Calculated properties

Q: What does DFT (r2SCAN) give for an isolated Cr solute atom in Nb2GaC MAX phase (space group P6_3/mmc, no. 194)?
A: The Cr solution enthalpy is 0.65 eV, the ΔH_sol(Cr) at saturation is 0.70 eV and the Cr solute misfit volume ΔV is -1.9 Å³.

Task: estimate the DFT (r2SCAN) result for an isolated Cr solute atom in Ti5N2 (titanium nitride) (space group C2/c, no. 15).
Answer: Cr solution enthalpy 1.04 eV, ΔH_sol(Cr) at saturation 1.04 eV and Cr solute misfit volume ΔV -3.3 Å³